With HISS, we obtain for La2YBiTe2 [C2] a cell volume per atom of 33 Å³/atom.

Calculations on La2C2O [C2/c] with r2SCAN meta-GGA yield a θ_D from elastic constants of 283.9 K.

Calculations on SrBe2N2(101) [I4/mcm] (d_slab = 8.9 Å) with r2SCAN meta-GGA yield an ionisation energy of 3.8 eV.

Calculations on TiCuAl2 [R-3m] with HSE06 hybrid DFT (remark: doubtful: it includes the strain energy of another functional's geometry) yield a ΔH_f of 0.0 eV per atom.

With r²SCAN+SOC, we obtain for ZrTa5Ru6 [P2/m] (remark: doubtful: it includes the strain energy of another functional's geometry) a ΔH_f of -0.4 eV per atom.

Calculations on S substituting for O (5-fold site) in NaPrTiO4 [P4/nmm] (12.5% S) with HSE06 hybrid DFT yield a total spin moment per cell of 4 Bohr magnetons and a max. atomic spin moment m_s of 1.931 Bohr magnetons.

Calculations on Bi substituting for Sn (site 1 of 2) in PbSn3Te4 [Cmmm] (on 1 of 12 sublattice sites) with SevenNet-0 (machine-learned potential) yield a substitutional energy of 0.3 eV.

Calculations on vanadium substituting for Te (site 4 of 5) in Ga7Te10 [R32] (on 1 of 20 sublattice sites) with HSE06 hybrid DFT yield a calculated widest band gap in the vicinity of the Fermi level of 0.830 eV, a calculated highest occupied to lowest unoccupied eigenvalue gap of 0.830 eV, a total spin moment per cell of 3 Bohr magnetons and a max. atomic spin moment m_s of 2.584 Bohr magnetons.

With HSE06 hybrid DFT, we obtain for InAl4P5(100) [I-4] (d_slab = 8.8 Å) an ionisation energy of 6.1 eV.

With DFT (PBEsol), we obtain for the (10-10) surface of CoPdSb2 [P-3m1] (10.3 Å film) a surface formation energy of 1.0 J m-2.

With r2SCAN meta-GGA, we obtain for a neutral Ti interstitial in Ti6Sn2O [Fm-3m] (36-atom cell) an electronic density of states near the Fermi level (within about 0.4 eV) of 0.953 states/eV per atom.

With HSE06 hybrid DFT, we obtain for Rh2AgSi(110) [P4/mmm] (d_slab = 4.0 Å) a work function φ of 4.8 eV.

With SG4, we obtain for a neutral Si-site vacancy (next to 4 Si, 4 Ta and 4 Ti) in TaTi2Si3 [P2/m] (36-atom host supercell) an electronic density of states near the Fermi level (within about 0.4 eV) of 0.629 states/eV per atom.

Calculations on Ag substituting for Ni in BaNiGa2 [Cmcm] (on 1 of 8 sublattice sites) with HSE06 hybrid DFT yield a substitutional energy of 0.6 eV.

With PBEsol+DMFT, we obtain for NaMoO2 [P-1] a highest long-lived on-site d-electron moment in the paramagnetic (PM) phase of 0.067 Bohr magnetons and a maximum instantaneous local moment of a d shell of 1.592 Bohr magnetons.

Calculations on FeSeS(001) [P2_13] (d_slab = 13.8 Å) with HSE12 yield a calculated E_g of 2.9 eV.

Calculations on In substituting for Ga in MnCu2Ga [P4/mmm] (on 1 of 8 sublattice sites) with r²SCAN+rVV10 yield an electronic density of states near the Fermi level (within about 0.4 eV) of 0.374 states/eV per atom, a spin polarization around the Fermi energy of -0.08 %, a total spin moment per cell of 0.103 Bohr magnetons and a max. atomic spin moment m_s of 3.661 Bohr magnetons.

With DFT (PBEsol), we obtain for Pb substituting for Tl in Tl3PO4 (thallium(I) orthophosphate) [P6_3] (16.7% Pb doping) a calculated widest band gap in the vicinity of the Fermi level of 2.062 eV and a calculated highest occupied to lowest unoccupied eigenvalue gap of 0.000 eV.

With DFT (PBEsol), we obtain for K substituting for Sr (16-fold site) in Sr5Ga9 [R-3m] (on 1 of 10 sublattice sites) an electronic density of states near the Fermi level (within about 0.4 eV) of 0.413 states/eV per atom.

Calculations on RbMnSe2(100) [I-4m2] (d_slab = 7.9 Å) with vdW-DF-cx yield an electronic density of states near the Fermi level (within about 0.2 eV) of 0.482 states/eV per atom, a spin polarization around the Fermi energy of 92.50 % and a max. atomic spin moment m_s of 3.872 Bohr magnetons.

Calculations on Ti substituting for vanadium in V4W5 [I4/mmm] (25% Ti doping) with DFT (PBEsol) yield an electronic density of states near the Fermi level (within about 0.4 eV) of 0.898 states/eV per atom.

With r²SCAN+rVV10, we obtain for SnZn3S4 [P-43m] a m_e* of 0.39 mₑ.

Calculations on a neutral In-site vacancy in Mg4Pd3In [P4/mmm] (32 atoms per supercell, pure elements as reference) with rMS-RPBEl (remark: doubtful: it includes the strain energy of another functional's geometry) yield an E_form of 0.4 eV.

With r2SCAN meta-GGA, we obtain for Ca3YZr2N6 [C2/m] a length of lattice vector a of 5.837 Å, a b-axis length of 10.11 Å, a c-axis lattice parameter of 5.951 Å, a crystal density of 4.760 g/cm^3, an average nearest-neighbor distance of 2.316 Å and a conventional-cell β of 109.1 °.

With MACE-MPA-0+D3(BJ) (machine-learned potential), we obtain for Bi substituting for Cd in stannite Cu2CdSnS4 [I-42m] (1 in 4) a substitutional energy of 1.5 eV.

With HSE06 hybrid DFT, we obtain for LaAu2ZnAl2 [P-3m1] a calculated E_g of 0.0 eV.

Calculations on AuAg4 [R-3m] with PET-OMAD-S (machine-learned potential) yield a lowest optical phonon frequency at Γ (imaginary shown as negative) of 42.40 1/cm.

With Hartree-Fock, we obtain for NaLiMgZrSe4 [P2/m] a cell volume per atom of 24 Å³/atom.

With PET-MAD-S 1.6 (machine-learned potential), we obtain for Cd substituting for Al in La4AlSn3 [Pmm2] (on 1 of 4 sublattice sites) a substitutional energy of 0.2 eV.

Calculations on a neutral Zn antisite on the Te site (site 3 of 4) in Cd5Zn2Se3Te4 [P1] (28-atom host supercell) with HSEsol yield a calculated widest band gap in the vicinity of the Fermi level of 0.720 eV and a calculated highest occupied to lowest unoccupied eigenvalue gap of 0.720 eV.

Calculations on ScZrGe(001) [P4/nmm] (d_slab = 15.0 Å) with r2SCAN meta-GGA yield an electronic density of states near the Fermi level (within about 0.2 eV) of 0.588 states/eV per atom.

With HSE06+D3, we obtain for a free-standing 2D crystal of PtS2Cl2 [C2/m] (2-layer stack) an electron affinity χ of 6.0 eV.